First-principles data

[HSE06 on r2SCAN geometries] amorphous InGaZnO4 of low density (5.24 g/cm³), O atom (bonded to 1 In, 1 Ga and 1 Zn; 3.10 Å from the defect) at interstitial H (charge -1; as H on metal; nearest metals Ga at 1.6 Å, In at 2.0 Å, Ga at 2.9 Å, Ga at 3.1 Å and Ga at 3.1 Å) (remark: such values missed their lab check; a learned potential made the glass; usually not the lowest form at this charge): C_Q(¹⁷O) = 5.38 MHz